PBEsol predicts that ScTa5 in Cmmm (at 1 GPa) has an atomic volume of 18.1 Å³/atom.
Stillinger-Weber (force field) gives Zn5S3Se2 in R3m (-1.5% uniaxial strain along [0001]) an atomic volume of 20.9 Å³/atom.
LDA predicts that Sn3CdS4 in No. 221 has an atomic volume of 22.1 Å³/atom.
GFN1-xTB (tight binding) gives GeSi5 in No. 21 ((001) biaxial strain, ε = +1.5%) an atomic volume of 22.7 Å³/atom.